Calculated properties

SiGe [R3m] by WC (remark: doubtful: it includes the strain energy of another functional's geometry) => energy relative to the P4322 order 1.788 meV/atom